Fe₄STe₃ (No. 25), +1% (100) biaxial strain; PET-OMat-S (machine-learned potential); volume: 22.2 Å³ per atom